## hexagonal ordered YTe0.5Se0.5 (P63/mmc, hexagonal), neutral tellurium antisite on the selenium site, calculated in a cell of 32 atoms
HSE06 results
near-Fermi-level density of states (DOS, window half-width ≈ 0.4 eV): 0.302 states/eV per atom

## tetragonal As2Cu2GeSiZr2 (P-4m2, tetragonal), neutral zirconium monovacancy, supercell size: 32 atoms, reference: pure elements
AM05 results
remark: doubtful: it includes the strain energy of another functional's geometry
formation energy: 4.32 eV

## hexagonal AuHfIn(11-20) (P-6m2, hexagonal), 4.7 Å thick
PBEsol results
surface energy γ: 1.21 J/m²

## Hf5Bi4 (I4/m), (001) surface, 7.6 Å film
r2SCAN results
nearest-neighbor distance averaged over all atoms: 2.941 Å
slab thickness between the outermost nuclei: 6.564 Å
minimum distance between any two atoms: 2.914 Å

## NiAg2Al4 (I4mm), neutral Ni-on-Ag antisite (site 2 of 2), 35-atom cell
r2SCAN results
near-Fermi-level density of states (DOS, window half-width ≈ 0.4 eV): 0.371 states/eV per atom

## In7GaSe7S (Pm), neutral In vacancy (site 6 of 7), 32-atom cell
HSE06+D3(BJ) results
computed width of the largest electronic gap close to EF: 1.287 eV
computed HOMO-LUMO gap: 0.000 eV

## PdZn3 (I4/mmm), (100) surface, 5.5 Å film
r²SCAN+SOC results
near-Fermi-level density of states (DOS, window half-width ≈ 0.2 eV): 0.342 states/eV per atom

## tetragonal ordered W0.5Mo0.5Si(110) (P4mm, tetragonal), 13.4 Å thick
HSE06 results
remark: doubtful: it includes the strain energy of another functional's geometry
surface energy γ: 2.47 J/m²

## orthorhombic Ag4Ge3SnSr2 (C222, orthorhombic)
PBEsol results
near-Fermi-level density of states (DOS, window half-width ≈ 0.4 eV): 0.405 states/eV per atom

## rhombohedral AsBi3Ir4S4 (R3, rhombohedral)
r2SCAN results
ΔHf: -0.40 eV atom⁻¹

## trigonal H6K2NiPd (P-3m1, trigonal)
r2SCAN results
lattice parameter a: 5.607 Å
unit-cell edge length c: 4.981 Å
D_calc: 3.053 g/cm^3
nearest-neighbor distance averaged over all atoms: 1.868 Å
minimum distance between any two atoms: 1.586 Å

## Cd2MnHgTe4 (Pmm2), Fe substituting for Mn, 1 in 4
r²SCAN+rVV10 results
net spin magnetisation per cell: 1 μB
max. atomic spin moment ms: 4.472 μB